Computed values

WC predicts that AlFe$_{6}$Zr$_{4}$Sb (space group No. 164) (AFM stacking of FM (0001) layers) has a theoretical band gap of 0.00 eV.

PET-OMat-S (machine-learned potential) predicts that GaCuBaH$_{6}$ (space group No. 216) has a Voigt–Reuss–Hill shear modulus of 21.04 GPa, an E$_{VRH}$ of 55.89 GPa, a stiffness matrix element C11 of 64.91 GPa, a stiffness matrix element C12 of 48.72 GPa and a stiffness matrix element C44 of 39.03 GPa.